{"formula": "gaseous ReI3⁻", "case": "sextet, anion of: rhenium triiodide", "xc": "ωB97M-V//ωB97X-D3(BJ)", "electronic energy of the quartet relative to the sextet [eV]": 0.55}
{"formula": "gaseous WH2⁺", "case": "sextet, rearranged, cation of: tungsten dihydride", "xc": "B2GP-PLYP-D3(BJ)//ωB97X-D3(BJ)", "electronic energy of the quartet relative to the sextet [eV]": 0.21}
{"formula": "gaseous Mo(CO)(PH3)⁺", "case": "sextet, cation of: carbonyl(phosphine)molybdenum", "xc": "ωB97M-V//ωB97X-D3(BJ)", "electronic energy of the quartet relative to the sextet [eV]": 0.35}
{"formula": "gaseous MoCl(NH2)⁻", "case": "sextet, anion of: amidochloromolybdenum", "xc": "ωB97M-V//ωB97X-D3(BJ)", "remark": "a ground state's spin is unsure", "electronic energy of the quartet relative to the sextet [eV]": 0.06}
{"formula": "gaseous OsO⁺", "case": "sextet, cation of: osmium monoxide", "xc": "r2SCAN-D4//ωB97X-D3(BJ)", "remark": "a ground state's spin is unsure", "electronic energy of the quartet relative to the sextet [eV]": 0.12}
{"formula": "gaseous MoF(OH)⁻", "case": "sextet, anion of: fluoro(hydroxo)molybdenum", "xc": "ωB97M-V//ωB97X-D3(BJ)", "remark": "a ground state's spin is unsure", "electronic energy of the quartet relative to the sextet [eV]": -0.15}
{"formula": "gaseous Mo(CO)2⁺", "case": "sextet, cation of: dicarbonylmolybdenum", "xc": "PBE0-D3(BJ)//ωB97X-D3(BJ)", "electronic energy of the quartet relative to the sextet [eV]": 0.05}
{"formula": "gaseous NbBr⁻", "case": "sextet, anion of: niobium monobromide", "xc": "B2GP-PLYP-D3(BJ)//ωB97X-D3(BJ)", "remark": "a ground state's spin is unsure", "electronic energy of the quartet relative to the sextet [eV]": 0.08}
{"formula": "gaseous VCp⁻", "case": "sextet, anion of: (cyclopentadienyl)vanadium", "xc": "B2GP-PLYP-D3(BJ)//ωB97X-D3(BJ)", "remark": "a ground state's spin is unsure", "electronic energy of the quartet relative to the sextet [eV]": 0.01}
{"formula": "gaseous MoCl(NMe2)⁻", "case": "sextet, anion of: chloro(dimethylamido)molybdenum", "xc": "PBE0-D3(BJ)//ωB97X-D3(BJ)", "remark": "a ground state's spin is unsure", "electronic energy of the quartet relative to the sextet [eV]": 0.38}